O vacancy with added S near the amorphous SiO2/amorphous InGaZnO4 interface (model 2), z = 0.5 Å into amorphous InGaZnO4, with z = 0 at interface 2 by HSE06 (remark: one site in one model; the glass itself may hold the carrier; this method missed its lab check) → transition level above valence band of amorphous InGaZnO4 (+1/0) 0.66 eV
an O vacancy with 2 N in place of 2 O beside it near the interface of amorphous Al2O3 on amorphous InGaZnO4, 0.4 Å into the amorphous Al2O3 from interface 2 by TASK (remark: one site in one model; a metastable level in HSE06; the defect moves or rebonds away from this site; includes a wider rearrangement of the stack; the same calculation in HSE06 missed its lab check) → transition level above valence band of amorphous InGaZnO4 (+1/0) 1.81 eV